First-principles data

tetragonal Mg24MoTe32Zn7 (No. 111) by r2SCAN+rVV10 (remark: the magnetic order is undecided) => magnetic moment per atom 0.1 μB/atom